Simulation summary

Formula; Theory; Remark; Electrons gained by the electrode per interface area (QTAIM/Bader) [per nm²]
a stack of amorphous Al2O3 between Mo(110) electrodes; DFT (PBEsol); one small model of the interface; -1.94
a stack of monoclinic HfO2(010) between Mo(110) electrodes with 5.6 more O per nm²; DFT (PBEsol); one small model of the interface; -6.84
amorphous HfO2 film with W(110) top and bottom electrodes; DFT (PBEsol); one small model of the interface; -1.81
amorphous Al2O3 film with W(110) top and bottom electrodes; DFT (PBEsol); one small model of the interface; -1.30
stack of monoclinic HfO2(010) between TiN(001) electrodes with 7.5 more O per nm²; hybrid DFT (HSE06); one small model of the interface; -8.56
TiN(001)/a-SiO2/TiN(001) MIM stack with an additional O areal density of 1.7 nm⁻²; DFT (PBEsol); one small model of the interface; -2.10
a stack of amorphous HfO2 between Ru(0001) electrodes; DFT (r2SCAN); one small model of the interface; -0.31
a stack of amorphous ZrO2 between Pt(111) electrodes; DFT (r2SCAN); one small model of the interface; 0.68